First-principles data

We ran r2SCAN on Cs3SrBiZrTe3 (space group P21) and found that its enthalpy of formation is -1.2 eV per atom.
We ran r2SCAN on Nb4InO6 (space group P4/mmm, #123) and found that its enthalpy of formation is -2.2 eV per atom.
We ran r2SCAN on BiZnSb (space group P4_12_12, #92) and found that its enthalpy of formation is 0.0 eV per atom.
We ran r2SCAN on BeB2O4 (space group Pc, #7) and found that its enthalpy of formation is -2.7 eV per atom.
We ran r2SCAN on In2ZnCo (space group P4_2/mnm, #136) and found that its enthalpy of formation is 0.0 eV per atom.
We ran r2SCAN on Zr3B4S (space group R-3m, #166) and found that its enthalpy of formation is -1.2 eV per atom.
When SrO2 (space group I4/mmm) is calculated with r2SCAN, the enthalpy of formation is -2.1 eV per atom. In the lab, SrO2 (I4/mmm) shows a formation enthalpy of -641.42 kJ/mol (298 K).
When BaSn2TeSe2 (space group P-3m1) is calculated with r²SCAN+rVV10, the enthalpy of formation is -1.0 eV per atom.
When Mo2B (space group I4/m, #87) is calculated with r2SCAN, the enthalpy of formation is -0.3 eV per atom. In experiments on Mo2B (I4/mcm), the formation enthalpy is -25.5 kcal/mol, or -0.369 eV/atom (298 K).
We ran r²SCAN+U+rVV10 on VOF3 (space group Cmcm, #63) and found that its enthalpy of formation is -2.6 eV per atom.
When ZnHgTe2 (space group I-42d, #122) is calculated with r²SCAN+rVV10, the enthalpy of formation is -0.3 eV per atom.
We ran r2SCAN on TiSc2MgN4 (space group P4/mmm, #123) and found that its enthalpy of formation is -1.8 eV per atom.
When Ti4HfN5 (space group I4/m, #87) is calculated with r2SCAN, the enthalpy of formation is -1.9 eV per atom.
We ran r2SCAN on Os2Si3 (space group Pbcn) and found that its enthalpy of formation is -0.4 eV per atom. As measured, it has a formation enthalpy of -49.5 kcal/mol (298 K).
When Hf2Sr3S7 (space group Pnma, #62) (without spin polarization) is calculated with r²SCAN+rVV10, the enthalpy of formation is -2.1 eV per atom.
We ran r²SCAN+U on V2MgO6 (space group C2/c, #15) and found that its enthalpy of formation is -2.5 eV per atom. In the lab, V2MgO6 (C2/m) shows a formation enthalpy of -2208.3 kJ/mol (298 K).
We ran r2SCAN on Ni3InGa2 (space group P6/mmm) and found that its enthalpy of formation is -0.3 eV per atom.
We ran r2SCAN on Ir2LaB2 (space group Fddd, #70) and found that its enthalpy of formation is -0.8 eV per atom.
When SnCa2GeTe4 (space group Imma, #74) is calculated with r²SCAN+rVV10, the enthalpy of formation is -1.0 eV per atom.
When Hf2Te (space group Pnma, #62) is calculated with r2SCAN, the enthalpy of formation is -0.5 eV per atom.
When Ta2GeSi3 (space group P4mm, #99) is calculated with r2SCAN, the enthalpy of formation is -0.3 eV per atom.
When RhLi5N4 (space group P4/m, #83) is calculated with r2SCAN, the enthalpy of formation is -0.3 eV per atom.
We ran r2SCAN on KBaSr2Ca4Nb8O24 (space group Pmmm) and found that its enthalpy of formation is -3.0 eV per atom.
When Zr2HfSe6 (space group P-31m, #162) is calculated with r²SCAN+rVV10, the enthalpy of formation is -1.6 eV per atom.
We ran r2SCAN on Y5SrP2S4 (space group P-3m1, #164) and found that its enthalpy of formation is -2.2 eV per atom.
We ran r2SCAN on CaCu5-type Cu5Y (space group P6/mmm, #191) and found that its enthalpy of formation is -0.2 eV per atom.
When Cr6HfGe5As (space group Pm, #6) is calculated with r2SCAN, the enthalpy of formation is -0.1 eV per atom.
We ran r²SCAN+rVV10 on Cs4OF2 (space group Cmmm, #65) and found that its enthalpy of formation is -2.2 eV per atom.
We ran r²SCAN+rVV10 on AlGe2Si2As (space group Pmn2_1, #31) and found that its enthalpy of formation is -0.2 eV per atom.
We ran r²SCAN+rVV10 on SbAsTe3 (space group P21/m) and found that its enthalpy of formation is -0.1 eV per atom.
We ran r²SCANh on Ti4Ta2O13 (space group Ima2) and found that its enthalpy of formation is -3.2 eV per atom.
We ran r2SCAN on Te3Se3 (space group R-3, #148) and found that its enthalpy of formation is 0.0 eV per atom.